Simulation summary

formula & theory & remark & Ta-N distance in the transition state (breaking bond) [Å] & N-H distance in the transition state (forming bond) [Å] & magnitude of the transition state's imaginary frequency (rigid slab) [cm-1] & net Bader charge on the adsorbate in the transition state [e] & zero-point correction to the forward barrier [eV] \\
\hline
reaction Ta(N(CH3)2)2(NH)* + H* → Ta(N(CH3)2)(NH)* + HN(CH3)2* on N-terminated ε-TaN(10-11) & rev-vdW-DF2 & the saddle is only one stage's, and another may be higher; DFT didn't follow the whole path & 2.84 & 1.05 & 199 & -0.15 & 0.08 \\